transition-state theory on r2SCAN+rVV10 (no better than guessing on published processes) run on bare Mo(110) versus amorphous SiO2 with 4.1 OH per nm², initial uptake of bis(tert-butylimido)bis(dimethylamido)molybdenum after the inhibitor (dimethylamino)trimethylsilane (100 Pa; a full layer wherever it stays), precursor at 10 Pa (remark: this method missed its lab check on sticking probabilities; first steps on ideal surfaces, not a film's selectivity; one patch of a glass that a learned potential made; the limits are for a further step that takes 1 s or no time; the slab has a lower form; this approach missed its lab check on selectivity; uptake on Mo(110) may be too low; uptake on SiO2 is rough) finished: lower limit of log10 of the uptake-rate ratio Mo(110)/SiO2 at 250 °C = 13.2, maximum log10 ratio of uptake rates, Mo(110) over SiO2, at 250 °C (upper bound) = 15.6